Computed values

bare Ru(10-10), recoil ejection of Ru from the surface, kick along the outward normal to the Ru atom, which has 10 Ru-Ru bonds to the surface and lies 0.68 Å below the highest atom, 0.92 nm² cell at 0 K / RPBE on r2SCAN geometries (remark: the same calculation in r2SCAN missed its lab check on differences between elements' cohesive energies) / unrelaxed removal energy of neutral Ru (all atoms fixed): 7.50 eV
GaAs(100)-(2×2), ending in As dimers with one H each, recoil ejection of H from the surface, H recoil perpendicular to and away from the surface, outermost site, 1 H–As surface bond, cell area 1.28 nm², 0 K / RPBE on r2SCAN geometries (remark: not checked against measurements) / unrelaxed removal energy of neutral H (all atoms fixed): 2.91 eV
4H-SiC(0001), with one OH on each top Si atom, recoil ejection of Si(OH) from the surface, kick along the outward normal to the group Si(OH) as a whole, which has 3 Si-C bonds to the surface and whose Si lies 2.06 Å below the highest atom, 0.98 nm² cell at 0 K / PBEsol on r2SCAN geometries (remark: not checked against measurements) / energy to remove a neutral Si(OH) fragment to infinity without any relaxation: 10.45 eV
rearranged form of amorphous Si3N4 with NH2 and NH, then modified (added HF: 5.2 per nm²), recoil ejection of SiF(NH2)2 from the surface, kick along the outward normal to the group SiF(NH2)2 as a whole, which has 1 Si-N bond to the surface and whose Si lies 1.87 Å below the highest atom, 1.16 nm² cell at 0 K / HSE06 on r2SCAN geometries (remark: not checked against measurements; a learned potential made the glass) / energy to remove a neutral SiF(NH2)2 fragment to infinity without any relaxation: 5.43 eV
bare (10-10) surface of wurtzite ZnO, recoil ejection of Zn from the surface, primary knock-on atom Zn, 0.84 Å deeper than the outermost atom, 4 Zn–O bonds to the slab, directed along the normal toward vacuum, 1.34 nm² cell, 0 K / r2SCAN (remark: not checked against measurements) / unrelaxed removal energy of neutral Zn (all atoms fixed): 7.75 eV
initially bare Al(110), then modified (added F: 1.1 per nm²), recoil ejection of F from the surface, kick along the outward normal to the F atom, which has 1 F-Al bond to the surface and is outermost, 0.90 nm² cell at 0 K / r2SCAN (remark: this method missed its lab check on differences between elements' cohesive energies) / unrelaxed removal energy of neutral F (all atoms fixed): 5.51 eV
initially clean W(110) surface with H at a coverage of 3.5 × 10¹⁴ cm⁻², recoil ejection of W from the surface, W launched straight out along the surface normal, 10×W-W + 1×W-H bonds, 1.06 Å under the highest atom, A = 0.85 nm², T = 0 K / r2SCAN+rVV10 on r2SCAN geometries (remark: the same calculation in r2SCAN missed its lab check on differences between elements' cohesive energies; the free atom's calculated spin isn't the real one's) / unrelaxed removal energy of neutral W (all atoms fixed): 10.46 eV
bare a-HfO2, recoil ejection of O from the surface, primary knock-on atom O, 1.21 Å deeper than the outermost atom, 3 O–Hf bonds to the slab, directed along the normal toward vacuum, 1.19 nm² cell, 0 K / r2SCAN (remark: not checked against measurements; a learned potential made the glass) / unrelaxed removal energy of neutral O (all atoms fixed): 9.66 eV
initially bare Si(100), with buckled dimers (p(2×2)), then modified (added Br: 8.5 per nm²), recoil ejection of SiBr3 from the surface, kick along the outward normal to the group SiBr3 as a whole, which has 1 Si-Si bond to the surface and whose Si lies 1.48 Å below the highest atom, 1.18 nm² cell at 0 K / r2SCAN (remark: this method missed its lab check on differences between elements' cohesive energies) / energy to remove a neutral SiBr3 fragment to infinity without any relaxation: 2.35 eV
rearranged form of fluorinated β-Ga2O3(010), with terminal F and bridging F, recoil ejection of F from the surface, θ = 25° from the outward normal, φ random over open azimuths, highest atom F bound to the surface by 1 F-Ga bond, 1.37 nm² cell, T = 0 K / r2SCAN (remark: not checked against measurements) / unrelaxed removal energy of neutral F (all atoms fixed): 5.16 eV
bare anatase TiO2(101), recoil ejection of O from the surface, O recoil at polar 25° from the outward normal, random open azimuth, O outermost with 2 bonds to surface Ti atoms, 1.16 nm² slab cell, 0 K / HSE06 on r2SCAN geometries (remark: not checked against measurements) / unrelaxed removal energy of neutral O (all atoms fixed): 8.02 eV
Si0.5Ge0.5(100)-(2×1), with one H on each dimer atom, then modified (added HCl: 2.4 per nm²), recoil ejection of H from the surface, kick along the outward normal to the H atom, which has 1 H-Ge bond to the surface and lies 1.84 Å below the highest atom, 1.22 nm² cell at 0 K / HSE06 on r2SCAN geometries (remark: not checked against measurements) / unrelaxed removal energy of neutral H (all atoms fixed): 3.15 eV
(101) face of α-cristobalite SiO2 carrying 4.9 F per nm² and then 1.2 added HF per nm², recoil ejection of H2O from the surface, centre-of-mass kick of H2O away from the surface along its normal, not covalently bonded, O lying 0.46 Å below the highest atom, 1.63 nm² cell, 0 K / PBEsol on r2SCAN geometries (remark: not checked against measurements) / energy to remove a neutral H2O fragment to infinity without any relaxation: 0.21 eV
bare TiN(100) modified by 2:1 O-for-N replacement (2.8/nm²), recoil ejection of O from the surface, O recoil perpendicular to and away from the surface, outermost site, 1 O–Ti surface bond, cell area 0.71 nm², 0 K / r2SCAN (remark: not checked against measurements) / unrelaxed removal energy of neutral O (all atoms fixed): 7.45 eV
fluorinated bixbyite In2O3(111), with 10.1 F per nm², recoil ejection of O from the surface, primary knock-on atom O, 2.36 Å deeper than the outermost atom, 4 O–In bonds to the slab, directed along the normal toward vacuum, 1.78 nm² cell, 0 K / PBEsol on r2SCAN geometries (remark: not checked against measurements) / unrelaxed removal energy of neutral O (all atoms fixed): 6.89 eV
initially bare cubic TaN(100), then modified (added F: 7.8 per nm²), recoil ejection of F from the surface, F recoil perpendicular to and away from the surface, outermost site, 1 F–Ta surface bond, cell area 0.77 nm², 0 K / r2SCAN (remark: not checked against measurements; r2SCAN probably overstates the slab's magnetism) / unrelaxed removal energy of neutral F (all atoms fixed): 6.02 eV